First-principles data

DFT (r2SCAN) run on PtSn contact to InGaAs2 (001) finished: specific interface energy γ_i = 0.90 J/m^2
DFT (r2SCAN) run on VNi2Ga contact to gallium arsenide (001) finished: specific interface energy γ_i = 0.53 J/m^2
DFT (r2SCAN) run on PdCu contact to CdZnTe2 (001) finished: specific interface energy γ_i = 0.32 J/m^2
DFT (r2SCAN) run on Ir on ZnO(000-1) finished: specific interface energy γ_i = 2.41 J/m^2
DFT (r2SCAN) run on IrSi on AlGaSb2(001) finished: specific interface energy γ_i = 0.71 J/m^2
DFT (r2SCAN) run on NbGe2 on CdSe(10-10) finished: specific interface energy γ_i = 1.15 J/m^2
DFT (r2SCAN) run on vanadium disilicide contact to aluminum antimonide (001) finished: specific interface energy γ_i = 1.79 J/m^2
DFT (r2SCAN) run on Hf2Ni contact to aluminum nitride (10-10) finished: specific interface energy γ_i = 1.28 J/m^2
DFT (r2SCAN) run on nickel contact to aluminum antimonide (110) finished: specific interface energy γ_i = 0.28 J/m^2
DFT (r2SCAN) run on tungsten diphosphide contact to β-Ga2O3 (100) finished: specific interface energy γ_i = 2.21 J/m^2
DFT (r2SCAN) run on ScNiSi contact to silicon (111) finished: specific interface energy γ_i = 0.64 J/m^2
DFT (r2SCAN) run on gadolinium contact to 6H-SiC (000-1) finished: specific interface energy γ_i = 0.92 J/m^2
DFT (r2SCAN) run on Ta5B6 contact to 3C-SiC (110) finished: specific interface energy γ_i = 3.19 J/m^2
DFT (r2SCAN) run on samarium contact to 4H-SiC (000-1) finished: specific interface energy γ_i = 0.97 J/m^2
DFT (r2SCAN) run on yttrium arsenide contact to SiGe (110) finished: specific interface energy γ_i = 1.04 J/m^2
DFT (r2SCAN) run on Ta2AlC contact to germanium (001) finished: specific interface energy γ_i = 0.95 J/m^2